Calculated properties

1. Y4N2Te3 (Pnna): r2SCAN+rVV10 nearest-neighbour bond length d(Y–N) 2.22 Å, nearest-neighbour bond length d(Y–Te) 3.06 Å
2. Hf₆Si₂P (P-62m, No. 189): r2SCAN Hf 5d contribution to N(EF) in states per eV per Hf atom 0.28, Si 3p contribution to N(EF) in states per eV per Si atom 0.081, P 3p contribution to N(EF) in states per eV per P atom 0.020
3. Pd₅TiSc₂ (Pbam, No. 55): r2SCAN Sc 3d contribution to N(EF) in states per eV per Sc atom 0.46, Ti 3d contribution to N(EF) in states per eV per Ti atom 1.79, Pd 4d contribution to N(EF) in states per eV per Pd atom 0.23
4. PdCm4O7 (P-1): r2SCAN occupation n_4d per Pd atom 8.6, mean energy of the filled palladium 4d states measured from the valence band edge -2.85 eV, per-atom curium 6d orbital population (occupied states) 1.2, centroid of the occupied Cm 6d PDOS (VBM set to zero) -3.36 eV, per-atom curium 5f orbital population (occupied states) 7.1, centroid of the occupied Cm 5f PDOS (VBM set to zero) -1.20 eV
5. Pt₃Ag₂Se₈ (C2/m, No. 12): r2SCAN DOS at the Fermi level (SOC included) 0.42 per eV per atom
6. AuCuGe (P4/nmm, No. 129): r2SCAN nearest-neighbour bond length d(Au–Ge) 2.59 Å, nearest-neighbour bond length d(Cu–Ge) 2.65 Å
7. Ho₂Te₅ (Cmcm, No. 63): r2SCAN+rVV10 ⟨q_Bader⟩(Ho) 1.75 e, ⟨q_Bader⟩(Te) -0.70 e
8. SnNi₁₀P₃ (P-3m1, No. 164): r2SCAN occupation n_3p per P atom 3.8, occupied P 3p band centre relative to EF -6.10 eV